1. Y4AlS3 (Cmmm), P substituting for S (site 2 of 2), 1 in 12: DFT (LDA) density of states within about 0.4 eV of the Fermi level 0.366 states/eV per atom
2. tetragonal Rh4YLa2Sb3 (P-4m2), neutral rhodium self-interstitial (Rh_i), 30-atom supercell: optPBE-vdW density of states within about 0.4 eV of the Fermi level 0.680 states/eV per atom
3. tetragonal Sn3CuRh4La2 (P-4m2), neutral lanthanum monovacancy (V_La), 30-atom supercell: r2SCAN+SOC density of states within about 0.4 eV of the Fermi level 0.534 states/eV per atom
4. CuAl2-type In2Ag, palladium at the indium position (Pd_In), substitution level 1/16: N12 density of states within about 0.4 eV of the Fermi level 0.391 states/eV per atom
5. NbWAl10 (P312), Hg substituting for Al (site 2 of 5), 1 in 40: SCAN density of states within about 0.4 eV of the Fermi level 0.371 states/eV per atom
6. tetragonal InIrY2 (P4/mmm), cadmium at the indium position (Cd_In), substitution level 1/8: DFT-PBEsol density of states within about 0.4 eV of the Fermi level 0.584 states/eV per atom
7. hexagonal SnTaSe2 (P6_3/mmc), vanadium at the tantalum position, substitution level 1/8: DFT-r2SCAN density of states within about 0.4 eV of the Fermi level 0.398 states/eV per atom
8. Al2AsSb (R-3m), Bi substituting for Sb, 1 in 13: AM05 density of states within about 0.4 eV of the Fermi level 0.362 states/eV per atom